Computed values

- underdense amorphous InGaZnO₄ of density 5.53 g/cm³, O atom (bonded to 2 In and 1 Ga; 2.54 Å from the defect) at an O vacancy holding one H (charge +1; as H on metal; the missing O was bonded to 1 In, 1 Ga and 1 Zn; nearest metals Ga at 1.7 Å, Zn at 2.0 Å, In at 2.3 Å, Ga at 2.8 Å and Ga at 3.3 Å): LAK on r2SCAN geometries (remark: such values missed their lab check; a learned potential made the glass; includes a lasting rearrangement of the glass) C_Q(¹⁷O) 5.38 MHz